Simulation summary

DFT-LDA gives Pd4Se [P-421c] (-3% isotropic strain within the (001) plane) a theoretical E_gap of 0.00 eV. In the lab, unstrained Pd4Se (P-421c) shows a band gap of 0 eV (a metal, no gap). ωB97X gives Mg2Al2Te4Se [P-3m1] (-1% uniaxial strain along [1-100]) a theoretical E_gap of 5.66 eV. HSE06 hybrid DFT gives KRbAgRhF6 [F-43m] a theoretical E_gap of 3.78 eV. GW (G0W0 from r2SCAN) gives AlB4N5 [I-4m2] (+1% uniaxial strain along [110]) a theoretical E_gap of 4.77 eV. mTASK predicts that CsNaHgF6 [P3m1] has a theoretical E_gap of 0.00 eV. WC gives VGa [Cmcm] a theoretical E_gap of 0.00 eV. When VGa (phase not stated) is measured, the band gap is 0 eV (a metal, no gap). HSE06 hybrid DFT gives LiTaOsPb [F-43m] a theoretical E_gap of 1.32 eV. HSE06+D3(BJ) predicts that Nb2SnSe6 [P-3m1] has a theoretical E_gap of 0.00 eV. HSE06 hybrid DFT predicts that NbPd4 [I4/m] (-1.5% biaxial strain in the (001) plane, other dimensions held) has a theoretical E_gap of 0.00 eV. revTPSS predicts that ScPd2Ga2 [P-3m1] has a theoretical E_gap of 0.00 eV. HSE06 hybrid DFT predicts that KLuO2 [P63/mmc] has a theoretical E_gap of 5.33 eV. r2SCAN meta-GGA predicts that Ba2SrRuS6 [I4/m] has a theoretical E_gap of 0.00 eV. r2SCAN meta-GGA predicts that Ta2SiC [P63/mmc] (on the lattice of Ta2GaC) has a theoretical E_gap of 0.00 eV. HSE06 hybrid DFT predicts that AlPS4 [I-4] (+1% isotropic strain within the (001) plane) has a theoretical E_gap of 3.59 eV. DD-RSH-CAM predicts that Pb3SrNb2O9 [P-3m1] (lattice parameters set to Ba3SrNb2O9 values) has a theoretical E_gap of 4.74 eV. GGA-PBEsol gives Na2Li2TiO4 [C2/m] a theoretical E_gap of 2.56 eV. HSE06 hybrid DFT gives Al4N3P [P-43m] (+2.25% isotropic strain within the (001) plane) a theoretical E_gap of 0.48 eV. HSE06 hybrid DFT predicts that Zr4S2Se5Te [P3m1] has a theoretical E_gap of 0.00 eV. HSE06 hybrid DFT gives YLuH4 [P4/mmm] (1 + 1 superlattice) a theoretical E_gap of 0.00 eV. HSE06 hybrid DFT predicts that NaBaSeF [P4/nmm] has a theoretical E_gap of 3.80 eV. WC gives Ba3B2Hf3O12 [P-62m] a theoretical E_gap of 3.74 eV. HSE12s+SOC gives CaScSe2 [R-3m] a theoretical E_gap of 0.00 eV. DFT-LDA predicts that SiH4 [C2/c] (under 8 GPa) has a theoretical E_gap of 3.44 eV. evGW0@PBEsol predicts that AgBS2 [P21] has a theoretical E_gap of 2.22 eV.